## InGaZnO4 in a low-density amorphous state at 5.24 g/cm³, O atom (bonded to 1 Ga and 3 Zn; 3.39 Å from the defect) at an O vacancy holding one H (charge +1; as H on metal; the missing O was bonded to 2 In and 2 Zn; nearest metals In at 2.2 Å, Zn at 2.3 Å, Zn at 3.2 Å, In at 3.3 Å and Ga at 3.5 Å)
LAK on r2SCAN geometries results
remark: such values missed their lab check; a learned potential made the glass; includes a lasting rearrangement of the glass
¹⁷O NMR quadrupolar coupling parameter C_Q: -2.72 MHz